First-principles data

| crystal | case | method | remark | lower limit of the common logarithm of the W(110)-to-Si3N4 uptake-rate ratio at 550 °C | upper bound for the uptake rate on W(110) relative to that on Si3N4, as log10, at 550 °C |
|---|---|---|---|---|---|
| bare W(110) versus amorphous Si3N4 with 4.3 NH2 and 4.3 NH per nm² | initial uptake of MoCl5 after the inhibitor pyrrole (100 Pa; a layer with a one-molecule gap in each cell wherever it stays), precursor at 10 Pa | transition-state theory on optB88-vdW//r2SCAN+rVV10 (no better than guessing on published processes) | r2SCAN+rVV10 missed its lab check on sticking probabilities; first steps on ideal surfaces, not a film's selectivity; one patch of a glass that a learned potential made; the limits are for a further step that takes 1 s or no time; the slab has a lower form; this approach missed its lab check on selectivity; uptake on Si3N4 is rough; uptake on W(110) is rough | -1.1 | 0.4 |